DFT results

SevenNet-l3i5 (machine-learned potential) predicts that neutral antisite sulfur on the selenium sublattice in a sheet of SnSSe (supercell size: 24 atoms, reference: pure elements) has a formation enthalpy of 0.0 eV.

PET-OMat-S (machine-learned potential) gives a neutral P-on-Al antisite (site 4 of 5) in InAl5P3Sb3 in P3m1 (48-atom cell, from the pure elements) a formation enthalpy of 1.7 eV.

MACE-MPA-0 (machine-learned potential) gives neutral antisite aluminum on the platinum sublattice in YPt₂Al in R3̄m (supercell size: 32 atoms, reference: pure elements) (remark: doubtful: the cell, or its vacuum, may be too small for this result) a formation enthalpy of 1.0 eV.

GGA-PBEsol predicts that a neutral P vacancy (site 5 of 5) in In6P5As in Pm (24-atom cell, from the pure elements) has a formation enthalpy of 2.3 eV.

GGA-PBEsol gives neutral interstitial hydrogen in Cs₂CuMnCl₆ in I4/mmm (supercell size: 30 atoms, reference: pure elements) (remark: doubtful) a formation enthalpy of 0.5 eV.

GGA-PBEsol gives the neutral zinc self-interstitial in BaSrZn₂SiSn in P3m1 (supercell size: 24 atoms, reference: pure elements) a formation enthalpy of 0.6 eV.

TM gives a neutral Pt vacancy in MgTiPtPd in F-43m (32-atom cell, from the pure elements) a formation enthalpy of 2.6 eV.

r2SCAN+SOC gives a neutral Si vacancy (site 6 of 6) in Si3GeSn2 in P3m1 (36-atom cell, from the pure elements) (remark: doubtful: it includes the strain energy of another functional's geometry) a formation enthalpy of 1.5 eV.

mBEEF predicts that the neutral yttrium self-interstitial in Y₈InSn₅ in I4̄ (supercell size: 28 atoms, reference: pure elements) (remark: doubtful: it includes the strain energy of another functional's geometry) has a formation enthalpy of 2.6 eV.

MACE-MPA-0 (machine-learned potential) predicts that a neutral nitrogen monovacancy (next to 2 Hf and 4 Ti) in ordered Hf₀.₂₅Ti₀.₇₅N in I4/mmm (supercell size: 32 atoms, reference: pure elements) has a formation enthalpy of 2.9 eV.

optB88-vdW gives a neutral antimony monovacancy in La₄SnSb₂ in I4̄2d (supercell size: 28 atoms, reference: pure elements) (remark: doubtful: it includes the strain energy of another functional's geometry) a formation enthalpy of 3.8 eV.

DFT-LDA gives a neutral zinc monovacancy in Y₂ZnAl in Amm2 (supercell size: 24 atoms, reference: pure elements) (remark: doubtful: it includes the strain energy of another functional's geometry) a formation enthalpy of 1.8 eV.

r²SCAN gives a neutral As interstitial in In2GaAl3As6 in P3m1 (36-atom cell, from the pure elements) a formation enthalpy of 3.2 eV.

rVV10 predicts that a neutral sulfur monovacancy in SrH₂S₂ in P3̄m1 (supercell size: 45 atoms, reference: pure elements) has a formation enthalpy of 2.3 eV.

SCAN+rVV10 predicts that a neutral Pd vacancy (site 3 of 3) in Pt2Pd5Al in Pbam (32-atom cell, from the pure elements) (remark: doubtful: it includes the strain energy of another functional's geometry) has a formation enthalpy of 1.6 eV.

HSE predicts that the neutral zinc self-interstitial in Hf₂Au₈Zn in C2/m (supercell size: 33 atoms, reference: pure elements) (remark: doubtful: it includes the strain energy of another functional's geometry) has a formation enthalpy of 0.5 eV.